1. hydroxylated anatase TiO2(001) slab with 4.7 terminally bound OH per nm² of surface, surface Ti atom (bonded to 5 O, and to F of the adsorbate; 1.3 Å below the adsorbate-free surface's top heavy atom; one of 2 alike) beside reacted F2 (split into 2 × F (on Ti)), coverage = 0.78/nm2: HSE06 ΔSCF on r2SCAN+rVV10 geometries (remark: its lab check passed, but had no case like this; the real surface's full reconstruction is left out; other products may be lower; less sure for a transition metal in a compound) ΔEB(Ti 2p3/2) relative to the substrate line -0.03 eV